crystal, symmetry, system, theory, remark, conduction-band effective mass [m0]
t-zirconia, -, "ε_biax = -4.5% in the (100) plane, all other strains zero", GGA-PBE, -, 0.75
OsSb2, Pnnm, +1% uniaxial strain along [100], r²SCAN, -, 0.64
tetragonal ordered W0.5Mo0.5O3, P4cc, -, AM05, doubtful, 0.22
monoclinic InGaAlN3, Cm, -, PBE+D3, -, 0.16
rhombohedral ScSb3STe5, R3m, -, PBE+D3(BJ), doubtful: the gap is so narrow that the bands may be inverted, 0.13
trigonal Mg3Cd3SeTe5, P3m1, under biaxial strain of +2.4% in the (10-10) plane, GGA-PBEsol, -, 0.11
BaSrMn2O6, P-6m2, -1.2% uniaxial strain along [1-100], GGA-PBE, not the ground state; doubtful: the gap is so narrow that the bands may be inverted, 0.83
monoclinic ordered Hf0.5Zr0.5O2, Pc, under biaxial strain of +1% in the (100) plane, GGA-PBEsol, -, 1.28